First-principles data

According to HSE06 hybrid DFT, ordered GeS0.25Se0.75 [R-3m] has an enthalpy of formation of -0.14 eV atom⁻¹. At the DFT-LDA level, Pb4As2ClBr [P2/m] (remark: doubtful: it includes the strain energy of another functional's geometry) shows an enthalpy of formation of -0.46 eV atom⁻¹. According to r2SCAN meta-GGA, KAgMgS2 [P2/c] has an enthalpy of formation of -1.16 eV atom⁻¹. As measured, CoAl3 (phase not stated) has a formation enthalpy of -36.4 kcal/mol (298 K). At the r2SCAN meta-GGA level, CoAl3 [P63/mmc] shows an enthalpy of formation of -0.38 eV atom⁻¹. At the MS0 level, VMoTaO6 (vanadium molybdenum tantalum oxide) [P4_2nm] (remark: not the ground state; doubtful: it includes the strain energy of another functional's geometry) shows an enthalpy of formation of -2.48 eV atom⁻¹. According to DFT-LDA, Hf4S3Se3Te2 [P3m1] (remark: doubtful: it includes the strain energy of another functional's geometry) has an enthalpy of formation of -1.29 eV atom⁻¹. According to r2SCAN meta-GGA, Cs2TeO3 [P321] has an enthalpy of formation of -1.62 eV atom⁻¹. According to GGA-PBEsol, the W-Pt compound WPt [P-1] has an enthalpy of formation of -0.20 eV atom⁻¹. At the WC level, the Fe-Pt-Ni compound Fe2Pt3Ni [C2/m] (remark: doubtful: it includes the strain energy of another functional's geometry) shows an enthalpy of formation of -0.20 eV atom⁻¹. According to GGA-PBEsol, Li9Bi2Sb (lithium bismuth antimonide) [Immm] has an enthalpy of formation of -0.60 eV atom⁻¹. At the r2SCAN meta-GGA level, the Mg-Pd-In compound MgPd2In3 [P6/mmm] shows an enthalpy of formation of -0.25 eV atom⁻¹. At the HSE06 hybrid DFT level, ordered HgS0.4Se0.2Te0.4 [C2/m] shows an enthalpy of formation of -0.06 eV atom⁻¹. According to DFT-LDA, Ga2ScAsS3 [Cm] has an enthalpy of formation of -0.86 eV atom⁻¹. According to DFT-LDA, BaRuIrGe2 (barium ruthenium iridium germanide) [I-4m2] has an enthalpy of formation of -0.58 eV atom⁻¹. According to GGA-PBEsol, TiGe (titanium germanide) [Cmcm] has an enthalpy of formation of -0.68 eV atom⁻¹. According to r²SCAN+D3(BJ)-ATM, Cs2PdSe2 (cesium palladium selenide) [Immm] has an enthalpy of formation of -1.07 eV atom⁻¹. According to TPSS, TaWN (tantalum tungsten nitride) [P4/nmm] has an enthalpy of formation of -0.76 eV atom⁻¹. At the GGA-PBEsol level, MgCdZn2TeSe3 [Cm] shows an enthalpy of formation of -0.69 eV atom⁻¹. At the r2SCAN meta-GGA level, the Mn-Pt compound MnPt [Pmma] shows an enthalpy of formation of -0.66 eV atom⁻¹. According to PBEsol+D3(BJ), NaBeAs (sodium beryllium arsenide) [P-6m2] has an enthalpy of formation of -0.34 eV atom⁻¹. At the MACE-MPA-0 (machine-learned potential) level, MgGeZn2S2O2 [Pmm2] shows an enthalpy of formation of -1.16 eV atom⁻¹. At the SOGGA level, ordered AlSiAs0.75P0.25 [Cm] (remark: doubtful: it includes the strain energy of another functional's geometry) shows an enthalpy of formation of -0.19 eV atom⁻¹. At the PET-OMAD-S (machine-learned potential) level, chalcopyrite AgTlSe2 [I-42d] shows an enthalpy of formation of -0.15 eV atom⁻¹. According to DFT-LDA, B4PAsSb2 [R3m] has an enthalpy of formation of 0.19 eV atom⁻¹. According to MACE-MPA-0 (machine-learned potential), Sc3SeO2 [Immm] has an enthalpy of formation of -2.33 eV atom⁻¹. At the N12 level, the In-Au-Cu-Sn compound InAuCu2Sn8 [I4/mmm] shows an enthalpy of formation of -0.01 eV atom⁻¹. At the OFR2 level, RbK2Cu3AsP [R3m] shows an enthalpy of formation of -0.35 eV atom⁻¹. According to r²SCAN+rVV10, GaSiS [R-3m] has an enthalpy of formation of -0.52 eV atom⁻¹. According to RPA@r²SCAN, BaAsH [P2_1/m] has an enthalpy of formation of -0.85 eV atom⁻¹. At the rVV10 level, Zr2TiS6 (zirconium titanium sulfide) [C2/m] shows an enthalpy of formation of -1.60 eV atom⁻¹. At the optB88-vdW level, LiNaAg2I4 [I-42m] shows an enthalpy of formation of -1.02 eV atom⁻¹. According to PET-OMAD-S (machine-learned potential), the Lu-Ti-Al-Ga compound LuTi2AlGa3 [Fmm2] has an enthalpy of formation of -0.52 eV atom⁻¹.